{"formula": "VCr5W2", "sg": "C2", "xc": "TM", "remark": "doubtful: it includes the strain energy of another functional's geometry", "E_f [eV atom⁻¹]": 0.0}
{"formula": "Rb8K4AsP3", "sg": "Imm2", "xc": "PBEsol", "E_f [eV atom⁻¹]": -0.2}
{"formula": "Sr2ScO3F", "sg": "P4/nmm", "xc": "SevenNet-0 (machine-learned potential)", "E_f [eV atom⁻¹]": -3.3}
{"formula": "BiInS3", "sg": "Pnma", "xc": "r²SCAN+SOC", "E_f [eV atom⁻¹]": -0.6}